Simulation summary

According to HSE06 hybrid DFT, H at an interstitial site (H$_{\mathrm{i}}$) in monoclinic Cs$_{3}$Pr$_{2}$PmS$_{6}$ in C2/m (remark: 4f levels left out) has an E(+/-) - E$_{VBM}$ of 2.14 eV and an E$_{CBM}$ - E(+/-) of 0.87 eV.
At the r2SCAN meta-GGA level, a (110) slab of tetragonal Nb$_{8}$Ru in I4/mmm (Nb$_{2}$Ru-terminated, with 3 Nb beneath) shows an E$_{vac}$ − E$_{F}$ of 4.3 eV.
At the r2SCAN meta-GGA level, a (10$\bar{1}$2) slab of trigonal Sc$_{3}$As$_{2}$S in P$\bar{3}$m1 (Sc$_{3}$As$_{2}$S-terminated, with Sc$_{3}$As$_{2}$S beneath) shows an E$_{vac}$ − E$_{F}$ of 3.4 eV.
At the r2SCAN meta-GGA level, dilute-limit As incorporation in trigonal MnFeGe in P$\bar{3}$m1 (remark: it replaces Ge) shows an enthalpy of solution at saturation of 0.55 eV and a volume change of 1.4 Å³ per solute atom.